amorphous oxide with a metal composition of In:Ga:Zn = 1:1:4, O atom (neighbours Zn at 1.92 Å (which has 4 O), Zn at 1.97 Å (4 O), Zn at 1.98 Å (4 O), Zn at 1.99 Å (4 O)), defect-free quenched configuration #2, spectral broadening 1 eV, measured ZnO peak used as the energy calibration standard | r2SCAN with a full core hole (remark: such values missed their lab check; a learned potential made the glass) | onset of the O K-edge absorption (where the cross-section reaches 0.25 Mb) 532.41 eV | centroid of the O K-edge absorption (over 528 to 548 eV) 538.70 eV | peak energy of the O K-edge absorption (1st of 3 peaks) 535.5 eV | peak energy of the O K-edge absorption (2nd of 3 peaks) 538.8 eV | peak energy of the O K-edge absorption (3rd of 3 peaks) 542.7 eV
InGaZnO4 (P2/m), S_O, cations ordered, O site, first shell of 1 Ga + 3 In with mean distance 2.15 Å, m_tot = 1 μB at q = +1 and 0 μB at q = 0, metastable (not lowest-energy) state at q = +1 | DD-r2SCAN (remark: one charge is never the lowest (negative U)) | mass-weighted displacement ΔQ between the charge states (+1/0) 2.99 amu^½ Å | largest displacement of an atom between the charge states (+1/0) 0.26 Å
hydroxylated anatase TiO2(001) surface (4.7 terminal OH/nm²), C atom (in C5H16NSi, which has no bond to the surface; bonded to 3 H and Si; C-Si 1.86 Å) of reacted SiMe3(NMe2) (turned into C5H16NSi (with H from the slab, with no bond to the surface)), adsorbate coverage of 0.78 per nm² | r2SCAN ΔSCF on r2SCAN+rVV10 geometries (remark: its lab check passed, but had no case like this; the real surface's full reconstruction is left out; other products may be lower) | core-level C 1s binding energy (from the vacuum level of the adsorbate-free surface, calibrated to one measured line) 291.04 eV
clean Cu(111), MoO2Cl2 adsorbed on a full inhibitor layer of butylphosphonic acid (bound by BuPO3H2 → PC4H10O3* + ½ H2; 5.4 per nm²), less one molecule per cell,, 1.48 nm² of surface per supercell | optB88-vdW//r2SCAN+rVV10 (remark: not checked against measurements; the reference layer relaxed to a lower form) | molecular adsorption energy (negative if bound) -0.53 eV
beta-Si3N4 (P63/m), Ta_Si, net spin moment: 0 μB for charge +1, 1 μB for charge 0 | DD-r2SCAN | transition level above valence band (+1/0) 3.56 eV | transition level below conduction band (+1/0) 3.39 eV
diffusion of the Mo vacancy along the coincidence interface of tetragonal MoSi2(110) with N-terminated wurtzite AlN(000-1), lattices matched 4:9 by surface cells, in-plane rotation 0.1°, AlN lattice strained to fit by -2.8% and -3.1% | DFT-r2SCAN (remark: this method missed its lab check; an idealized interface) | migration barrier (along [-111]) 2.92 eV | migration barrier (in the plane, perpendicular to [-111]) 2.92 eV | migration barrier in the easiest direction minus the bulk's -2.98 eV | migration barrier in the easiest direction minus the bulk's, plus the segregation energy -5.61 eV
Pd(100) slab with a single Ga-for-Pd substitution at 1.9 Å depth | r2SCAN+rVV10 on rescaled rev-vdW-DF2 geometries (remark: the same calculation in rev-vdW-DF2 missed its lab check on pure metals) | substitution energy (Ga taken from gaseous GaH3 minus 3/2 H2, Pd returned to solid Pd) -3.84 eV | segregation energy (from the like site 3.9 Å deep, negative if this site is favored) -0.07 eV
bare monoclinic HfO2(001), surface Hf atom (bonded to 6 O and H; 1.0 Å below the adsorbate-free surface's top heavy atom) beside reacted SiH4 (split into SiH3 (on Hf and O) and H (on Hf)), coverage 0.95 per nm² | HSE06 ΔSCF on r2SCAN+rVV10 geometries (remark: its lab check passed, but had no case like this; the surface is metastable, as it has a lower form; other products may be lower; less sure for a transition metal in a compound) | core-level Hf 4f7/2 binding-energy shift (relative to the substrate's own line) -0.21 eV
H-passivated Si(001)-2×1, gain peak (mostly the Ge-H stretch of GeH bonded to two Si) in the infrared difference spectrum (after less before, reacting groups only, field normal to the surface, 20 cm-1 line width) of the step H* + H* → H2(g) (with both atoms from the first of two neighbouring top atoms that aren't dimerised (SiH-H and GeH-H); each site atom also has an outer H), computational cell 2.4 nm² in area | r2SCAN+rVV10 (remark: the product may have lower forms) | harmonic wavenumber 2062 cm-1
conversion of singlet octahedral [ZrCl2(OH)3(H2O)]⁻ to singlet trigonal bipyramidal [ZrCl2(OH)3]⁻ in aqueous solution, water in the balanced reaction taken as liquid | PBE0-D3(BJ)/SMD//B3LYP-D4 with no outer waters (remark: not checked against measurements) | standard Gibbs energy change at 25 °C 8.2 kJ/mol
amorphous SiO2, one N2 molecule, at one cell's lowest site, centred 3.2 Å from the nearest atom of the undisturbed glass, closest contact N to O 3.16 Å | r2SCAN+rVV10 (remark: not checked against measurements; a learned potential made the glass) | solution energy (from the free gas, negative if bound) -0.25 eV | zero-point correction to the solution energy 0.02 eV
Rh (Fm-3m), randomly distributed O interstitials, concentration of 12.0 per 100 host sites | LDA on PBEsol geometries | density of states at the Fermi level 1.3 states/(eV atom)
amorphous oxide with a metal composition of In:Ga:Zn = 3:1:1, In atom (neighbours O at 2.07, 2.13, 2.17 and 2.40 Å; H at 1.82 Å; nearest metal Ga at 3.13 Å; 1.82 Å from the defect) at interstitial H (charge -1; as H on metal; nearest metals In at 1.8 Å, In at 2.2 Å, Ga at 2.6 Å, In at 2.8 Å and In at 3.4 Å) | r2SCAN ΔSCF (remark: not checked against measurements; a learned potential made the glass; usually not the lowest form at this charge; includes a lasting rearrangement of the glass; without the cell's charged background, about 0.2 eV higher per unit of positive charge) | core-level In 3d binding-energy shift (relative to its element's mean in the defect-free film) 0.13 eV
H-covered AlN(0001), reaction AlCl3(g) + H* → AlCl2* + HCl(g) (exchange with a surface group; the molecule's Cl atom bonds to the surface group's H atom, and the rest of the molecule stays on the surface) at a surface Al atom, H on three top atoms in four, 1.00 nm² cell | RPBE//r2SCAN+rVV10 (remark: not checked against measurements) | adsorption energy before reaction (negative if bound) -1.64 eV | reaction energy (from the separated reactants to the separated products) 0.10 eV | reaction energy (from the separated reactants to the adsorbed products, before desorption) 0.16 eV | desorption energy of the gaseous product -0.06 eV
amorphous oxide with a metal composition of In:Ga:Zn = 2:1:1, O atom (bonded to 2 In, 1 Ga and 1 Zn at 1.89 to 2.43 Å), pristine, quenched model 2 | DFT-r2SCAN (remark: such values missed their lab check; a learned potential made the glass) | quadrupole coupling C_Q of ¹⁷O -1.94 MHz | field-gradient asymmetry η 0.56
Si–C bond-breaking reaction of Si(OH)3-C(SiH3)3 (a cluster modeling SiC or SiCO) with HF2⁻ in water, with 3 extra explicit water molecules and 1 M etchant, via an associative route | ωB97M-V/C-PCM//B3LYP-D4 (remark: this method missed its lab check) | Gibbs energy barrier at 25 °C (largest rise from the reactants or any minimum reached first) 83.6 kJ/mol | log10 of the Eyring rate per bond in s⁻¹ (25 °C, 1 mol/L of etchant) -1.8
amorphous Al2O3 with 7.2 OH per nm², reaction AcOH → OAc* + H* (by O-H scission; AcOH = acetic acid), 1.11 nm² cell, gas at 10 Pa | transition-state theory on rev-vdW-DF2//r2SCAN+rVV10 (remark: this method missed its lab check on sticking probabilities; includes a surface proton's move; one patch of a glass that a learned potential made; the slab has a lower form) | log10 of the rate constant of the reaction from the adsorbed state in s⁻¹ (250 °C) 11.2
gas-phase dissociative electron attachment e⁻ + Ti(vinyl)(OMe)3 → Ti(OMe)3 + C2H3⁻ | B2GP-PLYP-D3(BJ)//ωB97X-D3(BJ) (remark: not checked against measurements) | thermochemical threshold energy at 0 K 2.28 eV
Sc-substituted polar orthorhombic HfO2 with Sc on 6.25% of cation sites, having compensating vacancies on 1.56% and uncompensated vacancies on 1.56% of its O sites, zero stress, single Hf30Sc2O62 SQS cell, homogeneous polarization switching with polar and spacer layers interchanged | DFT (LDA) (remark: not checked against measurements) | energy of the reversed state relative to the start, with the dopants left in place 9.9 meV per formula unit | spontaneous polarization (half the charge switched along c) 56.6 μC/cm²
zincblende GaP, V_P, -2 charge state, S = 1/2, symmetry close to C2 | r2SCAN on HSE06 geometries (remark: this charge is never the stable one) | net spin on all the Ga atoms 0.60 electrons | net spin on all the P atoms 0.40 electrons
isolated neutral S–Te diatomic system, most stable electronic state found within the spin-unrestricted approach | scalar-relativistic r2SCAN | expectation value of S² (0.7 Å apart) 2.01 | expectation value of S² (0.8 Å apart) 2.01 | expectation value of S² (0.9 Å apart) 2.01 | expectation value of S² (1 Å apart) 2.01 | expectation value of S² (1.1 Å apart) 2.01 | expectation value of S² (1.2 Å apart) 2.01
the reaction CH3CH(CH)NC(CH3)NCH(CH3)CH3* + O* → CH3CH(CH)NC(CH3)NCH(CH2)CH3* + OH* on Co(0001) | r2SCAN+rVV10//rev-vdW-DF2 (remark: not checked against measurements; its magnetic state may differ from rev-vdW-DF2's) | reaction energy (each species adsorbed separately) 0.05 eV
isolated Ti atom on substrate-free 1H-WSe2 single layer with two side-by-side through-thickness Se divacancies, at its adsorption site | r2SCAN+rVV10 | Bader charge of Ti 1.13 e | Hirshfeld moment of Ti 0.85 μB | net spin moment 2 μB | shortest Ti-W distance 2.56 Å | shortest Ti-Se distance 2.65 Å
CoCp(CO)2 adsorbed on bare NiAl(110), molecular adsorption, coverage 1.08 nm⁻² | r2SCAN+rVV10 | net Bader charge on the adsorbate -0.77 e | work function change on adsorption -0.68 eV